Simulation summary

harmonic transition-state theory on rev-vdW-DF2 gives the reaction Al(C$_{2}$H$_{5}$)$_{2}$* + CuI* → Al(C$_{2}$H$_{5}$)$_{2}$I* + Cu* on Al/Cu-terminated θ-CuAl$_{2}$(101) (remark: this method missed its lab check on barriers; a bond is so stretched that an adsorbate may be little more than its pieces) a base-10 logarithm of the per-site reverse rate constant in s⁻¹ at 300 °C and unit coverages of 9.3.

harmonic transition-state theory on r2SCAN+rVV10//rev-vdW-DF2 predicts that the surface reaction CH$_{3}$CH$_{2}$OH_ads → CH$_{3}$CHOH_ads + H_ads on Ru(0001) with 9.8 × 10¹⁴ cm⁻² of preadsorbed CO (A = 1.02 nm²) (remark: the same calculation in rev-vdW-DF2 missed its lab check on clean surfaces' barriers; includes a transfer of charge that depends on the cell, and is probably overstated; the barrier may be too high, as the path starts above the reactants' lowest state) has a base-10 logarithm of the per-site reverse rate constant in s⁻¹ at 300 °C and unit coverages of 3.0.

harmonic transition-state theory on RPBE//rev-vdW-DF2 gives the elementary step Si$_{2}$H$_{6}$* → SiH$_{3}$SiH$_{2}$* + H* on F-covered Ir(211) with 12.8 preadsorbed F atoms per nm² (A = 1.09 nm²) (remark: the layer rearranges into a higher form than its reference, and a lower one may exist; an adsorbate has partly split; an adsorbed state may be short-lived; the barrier may be too low, as DFT didn't follow the whole path; an earlier saddle may be higher) a base-10 logarithm of the per-site reverse rate constant in s⁻¹ at 300 °C and unit coverages of 7.2.

harmonic transition-state theory on r2SCAN+rVV10//rev-vdW-DF2 predicts that the Al–EtCp bond-breaking step Al(N(CH$_{3}$)$_{2}$)2(EtCp)* → Al(N(CH$_{3}$)$_{2}$)2* + EtCp* on Al/Ru-terminated RuAl(110) (remark: the same calculation in rev-vdW-DF2 missed its lab check on barriers; the slab's lower magnetic state isn't used) has a base-10 logarithm of the per-site reverse rate constant in s⁻¹ at 300 °C and unit coverages of 6.6 and a base-10 logarithm of the reactive sticking coefficient at 300 °C of 0.0.

harmonic transition-state theory on optB88-vdW//rev-vdW-DF2 gives AlH(CH$_{3}$)$_{2}$* → AlH(CH$_{3}$)* + CH$_{3}$* on Cp-precovered (3.7 nm⁻²) Al/Ni-terminated NiAl(110) (A = 1.64 nm²) (remark: the same calculation in rev-vdW-DF2 missed its lab check on clean surfaces' barriers; the barrier may be far too high, as the path may not begin at the reactant's lowest pose) a base-10 logarithm of the per-site reverse rate constant in s⁻¹ at 300 °C and unit coverages of 7.9.

harmonic transition-state theory on rev-vdW-DF2 gives bond scission in CoH(PF$_{3}$)$_{4}$* yielding Co(PF$_{3}$)$_{4}$* + H* on Si-terminated CoSi$_{2}$(111) after adsorption of an additional 6.1 Si atoms nm⁻² (A = 1.49 nm²) (remark: this method missed its lab check on clean surfaces' barriers; the surface itself rearranges; the barrier may be too low, as DFT didn't follow the whole path) a base-10 logarithm of the per-site reverse rate constant in s⁻¹ at 300 °C and unit coverages of 0.7.

harmonic transition-state theory on optB88-vdW//rev-vdW-DF2 gives the reaction Rh(EtCp)(cod)* + O* → Rh(cyclo[C(CHCH3)CHCHCHCH])(cod)* + OH* on Rh(111) (cod: 1,5-cyclooctadiene) (remark: the same calculation in rev-vdW-DF2 missed its lab check on barriers; an adsorbate's ring lies on the surface, and has nearly left its metal; the barrier may be too low, as DFT didn't follow the whole path) a base-10 logarithm of the per-site reverse rate constant in s⁻¹ at 300 °C and unit coverages of -8.2.

harmonic transition-state theory on r2SCAN+rVV10//rev-vdW-DF2 predicts that CH$_{3}$Br* → CH$_{3}$* + Br* on Hf/N-terminated HfN(100) (remark: the same calculation in rev-vdW-DF2 missed its lab check on barriers; no saddle, as the path falls straight to the products; a reactant or product has no intact minimum) has a base-10 logarithm of the per-site reverse rate constant in s⁻¹ at 300 °C and unit coverages of -12.6.